Simulation summary

hexagonal tungsten(VI) oxide [No. 191] | LAK (remark: doubtful) | m_h* (harmonic average over directions) 1.818 m_0
Mo₂W₂SSe₇ [No. 156], ε_biax = +1.5% in the (0001) plane | r²SCAN+rVV10 | m_h* (harmonic average over directions) 1.003 m_0 | strain energy 6.383 meV/atom | mean in-plane stress σ_∥ (positive = tensile) 3.396 GPa
HgCoC4N4Se4 [I-4], -1.6% biaxial strain in the (001) plane | HISS | m_h* (harmonic average over directions) 2.643 m_0 | maximum site-projected spin moment 2.619 Bohr magnetons
C7H5NO5 [P-1], -1.5% biaxial strain in the (001) plane | rVV10 | m_h* (harmonic average over directions) 2.471 m_0 | strain energy 0.376 meV/atom | mean in-plane stress σ_∥ (positive = tensile) -0.438 GPa